First-principles data

crystal, space group, method, result
rhombohedral La4YSc3Se8, "R-3m, No. 166", r2SCAN, computed band gap 0.00 eV
Ba5LaS6, C2/m, r2SCAN+rVV10, elastic constant (C44) 40.5 GPa; elastic constant (C55) 40.4 GPa; elastic constant (C66) 30.1 GPa; elastic constant (C15) -14.1 GPa; elastic constant (C25) 15.0 GPa; elastic constant (C35) 0.3 GPa
tetragonal Sc2InAlC, "P4/mmm, No. 123", r2SCAN, interband ε2 (3 eV) 15; interband ε2 (5 eV) 8.2
cubic HfVZn4, "F-43m, No. 216", r2SCAN, states at the Fermi level 0.35 per eV per atom